DFT results

DD-r²SCAN run on InGaZnO4 (indium gallium zinc oxide) (P2/m, #10), Al–vacancy defect pair (AlZn–VIn), cation-ordered structure, In site coordinated by 6 O, average distance 2.19 Å, total magnetic moment 1 μB for q = +1 and 2 μB for q = 0, metastable configuration for q = +1 (remark: the same atoms are lower as another defect; may be a broken-symmetry spin state; one charge is never the lowest (negative U); the spin is unsure; the carrier's state changes on the way, so the curve is extrapolated; from an extrapolated curve; such barriers missed their lab check, and real ones can be far lower) finished: classical electron capture barrier at charge +1 from the configuration coordinate diagram = 0.38 eV
r²SCAN+rVV10 run on an adatom of Al on free-standing monolayer 1T-SnS2 (remark: depends on the cell's size; the adatom has sunk in, nearly as a split interstitial; the same atoms are lower as another defect; not checked against measurements) finished: formation energy of the neutral defect relative to bulk fcc Al = 0.04 eV
rev-vdW-DF2 run on formation of Al(C2H5)2* and C2H5* from Al(C2H5)3* on the Al-terminated (110) face of Al3Ti precoated with aluminum at 17.1 at./nm², slab cell with a surface area of 1.4 nm² (remark: this method missed its lab check on clean surfaces' barriers; the surface itself rearranges) finished: activation energy (E_a) relative to the adsorbed reactant state = 0.17 eV, E_TS relative to the gas-phase reactant = -0.78 eV
BEEF-vdW on rev-vdW-DF2 geometries run on clean Ir(111), ordered monolayer of the phosphonic acid C6H7O3P (R-PO(OH)2 → RPO3H* + ½ H2, R = phenyl), Γ = 4.49 molecules nm⁻², 2/cell (remark: not checked against measurements) finished: work function Φ of the uncoated substrate = 5.72 eV